Calculated properties

| compound | case | theory | remark | initial-state Ga 1s core-level binding energy shift relative to the Ga average in the defect-free film [eV] | initial-state chemical shift of the Ga 1s XPS binding energy from the same atom's defect-free value [eV] |
|---|---|---|---|---|---|
| a-InGaO (In:Ga = 1:5) | Ga atom (bonded to 4 O; to 5 O without the defect; 2.16 Å from the defect) at an O vacancy (charge 0; the missing O was bonded to 2 In and 2 Ga; nearest metals Ga at 1.0 Å, Ga at 2.2 Å, In at 2.2 Å, In at 2.8 Å and Ga at 3.2 Å) | r2SCAN | not checked against measurements; a learned potential made the glass; with the core hole its sign may differ | 0.71 | 0.45 |